- LaNi2Sn (Pmma): r²SCAN G-modulus 24.6 GPa, modulus of elasticity 66.7 GPa, Poisson's ratio ν 0.36, crystallographic density D_x 7.87 g/cm3, bulk modulus of elasticity 76.1 GPa, elastic anisotropy (universal index) 4.5
- AgAl3As2Te2 (P-4m2): r²SCAN+rVV10 energy separation ΔE to the next valence band 0.00 eV